Calculated properties

We ran r²SCAN+U on cobalt titanate (CoTiO3) (space group #161) and found that its max. AM spin splitting is 0.18 eV and its energy gain of the most stable altermagnetic configuration over the lowest non-altermagnetic one is 3.7 meV per magnetic atom. We ran DFT (r2SCAN) on SrCuOCl2 (space group #15) and found that its computed electronic band gap is 1.19 eV.